formula & space group & system & functional & remark & result \\
\hline
CuAu-ordered Ga2PAs & P-4m2 & neutral H interstitial, 32-atom cell & revPBE & doubtful: the moment doesn't fit the electron count, so bands are partly filled on this k-mesh & total spin moment ms of the cell 0.647 Bohr magnetons; maximum spin magnetic moment on a single atom 0.088 Bohr magnetons \\
ScBiSb2Se3Te3 & - & Pb substituting for Sb (next to 2 Se and 4 Te) in a sheet, 1 in 4 & GGA-PBE & doubtful & total spin moment ms of the cell 0.384 Bohr magnetons; maximum spin magnetic moment on a single atom 0.030 Bohr magnetons \\
monoclinic AlGa2In2P5 & #8 & neutral P-site vacancy (VP) (next to 1 Al, 2 Ga and 1 In), 30-atom cell & LDA & doubtful & total spin moment ms of the cell 0.000 Bohr magnetons; maximum spin magnetic moment on a single atom 0.000 Bohr magnetons \\
cubic TiZrBa2O6 & #225 & neutral Ba-site vacancy (VBa), 30-atom cell & GGA-PBEsol & doubtful: the moment doesn't fit the electron count, so bands are partly filled on this k-mesh & total spin moment ms of the cell 1.336 Bohr magnetons; maximum spin magnetic moment on a single atom 0.147 Bohr magnetons \\
full-Heusler NbFe2Al & Fm-3m & W substituting for Nb, 1 in 8 & GGA-PBE & doubtful & total spin moment ms of the cell 0.442 Bohr magnetons; maximum spin magnetic moment on a single atom 0.047 Bohr magnetons \\
double perovskite MoZnBa2O6 & - & N atom occupying an O lattice site (NO), 1 in 24 & HSE06 & doubtful & total spin moment ms of the cell 1 Bohr magnetons \\
Ga6Se5S & - & As substituting for Se (site 5 of 5) in a sheet, 1 in 15 & GGA-PBEsol & doubtful: the moment doesn't fit the electron count, so bands are partly filled on this k-mesh & total spin moment ms of the cell 0.500 Bohr magnetons; maximum spin magnetic moment on a single atom 0.081 Bohr magnetons \\
wurtzite ZnSe & - & As atom occupying a Se lattice site (AsSe), under +2% of biaxial strain in the (0001) plane, 1 in 18 & GGA-PBE & doubtful & total spin moment ms of the cell 0.235 Bohr magnetons; maximum spin magnetic moment on a single atom 0.087 Bohr magnetons \\
sillimanite (Al2SiO5) & - & N atom occupying an O lattice site (NO) (next to 1 Si), 1 in 20 & r²SCAN & - & total spin moment ms of the cell 1 Bohr magnetons; maximum spin magnetic moment on a single atom 0.574 Bohr magnetons \\
orthorhombic Na2SiO3 & #36 & P atom occupying an O lattice site (PO) (4-fold site), 1 in 18 & LDA & - & total spin moment ms of the cell 1 Bohr magnetons; maximum spin magnetic moment on a single atom 0.316 Bohr magnetons \\
monoclinic KO3Cl & #11 & neutral K-site vacancy (VK), 40-atom cell & GGA-PBEsol & - & total spin moment ms of the cell 1 Bohr magnetons; maximum spin magnetic moment on a single atom 0.048 Bohr magnetons \\
Na2CO3 & C2/m & B substituting for C, 12.5% B & GGA-PBEsol & - & total spin moment ms of the cell 0.999 Bohr magnetons; maximum spin magnetic moment on a single atom 0.178 Bohr magnetons \\
rhombohedral YbNaS2 & #166 & neutral Yb-site vacancy (VYb), 28-atom cell & r2SCAN+rVV10 & 4f moments left out & total spin moment ms of the cell 2.997 Bohr magnetons; maximum spin magnetic moment on a single atom 0.263 Bohr magnetons \\
monoclinic Na4SiGeO6 & #8 & neutral Na-site vacancy (VNa) (site 2 of 4), 24-atom cell & SCAN & - & total spin moment ms of the cell 1 Bohr magnetons; maximum spin magnetic moment on a single atom 0.180 Bohr magnetons \\
hexagonal BP & #187 & neutral B on the P site (BP) (site 2 of 2), 36-atom cell & LDA & doubtful & total spin moment ms of the cell 0.141 Bohr magnetons; maximum spin magnetic moment on a single atom 0.042 Bohr magnetons \\
TiO2 & P6222 & Yb substituting for Ti, 1 in 9 & GGA-PBEsol & - & total spin moment ms of the cell 2 Bohr magnetons; maximum spin magnetic moment on a single atom 0.943 Bohr magnetons \\
cubic ZrSiO4 & #216 & B atom occupying a Si lattice site (BSi), 1 in 4 & GGA-PBEsol & - & total spin moment ms of the cell 1 Bohr magnetons; maximum spin magnetic moment on a single atom 0.172 Bohr magnetons \\
trigonal GaIn3TeSe3 & #156 & Bi atom occupying a Te lattice site (BiTe), 1 in 4 & PBEsol+D3 & doubtful: the moment doesn't fit the electron count, so bands are partly filled on this k-mesh & total spin moment ms of the cell 0.659 Bohr magnetons; maximum spin magnetic moment on a single atom 0.285 Bohr magnetons \\
tetragonal Hf2GeSiO8 & #119 & Ta atom occupying a Ge lattice site (TaGe), 1 in 4 & GGA-PBEsol & - & total spin moment ms of the cell 1 Bohr magnetons \\
rhombohedral AlScO3 & #155 & Mg atom occupying an Al lattice site (MgAl), 25% Mg & AM05 & doubtful: a missing or small moment may come from starting with too little spin, or none & total spin moment ms of the cell 0.000 Bohr magnetons; maximum spin magnetic moment on a single atom 0.000 Bohr magnetons \\
InAlO3 & R32 & neutral F interstitial, 40-atom cell & GGA-PBE & - & total spin moment ms of the cell 1 Bohr magnetons; maximum spin magnetic moment on a single atom 0.595 Bohr magnetons \\
trigonal GaIn3Se3S & #156 & As atom occupying a Se lattice site (AsSe) (site 2 of 3), 1 in 12 & PBE+D3(BJ) & doubtful & total spin moment ms of the cell 0.211 Bohr magnetons; maximum spin magnetic moment on a single atom 0.022 Bohr magnetons \\
cubic SnCs2Cl6 & #225 & neutral Cl-site vacancy (VCl), 36-atom cell & LDA & doubtful: the moment doesn't fit the electron count, so bands are partly filled on this k-mesh & total spin moment ms of the cell 0.748 Bohr magnetons; maximum spin magnetic moment on a single atom 0.212 Bohr magnetons \\
GaAl2B2N5 & R3m & Si substituting for B (site 2 of 2), 25% Si & r2SCAN+rVV10 & doubtful & total spin moment ms of the cell 0.062 Bohr magnetons; maximum spin magnetic moment on a single atom 0.015 Bohr magnetons \\
CaB2H8 & P42/m & Zn substituting for B, 25% Zn & GGA-PBEsol & doubtful & total spin moment ms of the cell 0.200 Bohr magnetons; maximum spin magnetic moment on a single atom 0.043 Bohr magnetons \\
kesterite-type SnZnCu2S4 & - & Nb atom occupying a Sn lattice site (NbSn), 1 in 4 & r²SCAN & - & total spin moment ms of the cell 0.926 Bohr magnetons; maximum spin magnetic moment on a single atom 0.810 Bohr magnetons \\
rhombohedral Zn5Mg2O7 & #160 & neutral Zn-site vacancy (VZn) (site 3 of 5), 42-atom cell & PBE+D3 & - & total spin moment ms of the cell 1.978 Bohr magnetons; maximum spin magnetic moment on a single atom 0.355 Bohr magnetons \\
Sn2GeSiO8 & Pm & Al substituting for Sn (site 2 of 2), 12.5% Al & vdW-DF-cx & doubtful & total spin moment ms of the cell 0.249 Bohr magnetons; maximum spin magnetic moment on a single atom 0.036 Bohr magnetons \\
alpha-Si3N4 & #159 & Al atom occupying a Si lattice site (AlSi) (site 1 of 2), 1 in 12 & PW91 & doubtful & total spin moment ms of the cell 0.481 Bohr magnetons; maximum spin magnetic moment on a single atom 0.052 Bohr magnetons \\
cuprite Cu2O & - & Mg atom occupying a Cu lattice site (MgCu), 25% Mg & r²SCAN & doubtful & total spin moment ms of the cell 0.146 Bohr magnetons; maximum spin magnetic moment on a single atom 0.010 Bohr magnetons \\
Bi2MnTe4 & - & neutral Bi on the Te site (BiTe) (next to 3 Mn) in a sheet, under +0.8% of biaxial strain in its plane, 28-atom cell & WC & - & total spin moment ms of the cell 19 Bohr magnetons; maximum spin magnetic moment on a single atom 4.472 Bohr magnetons \\
Al5P3As2 & R3m & Sn substituting for As (site 1 of 2), 1 in 8 & GGA-PBE & doubtful: the moment doesn't fit the electron count, so bands are partly filled on this k-mesh & total spin moment ms of the cell 0.556 Bohr magnetons; maximum spin magnetic moment on a single atom 0.075 Bohr magnetons \\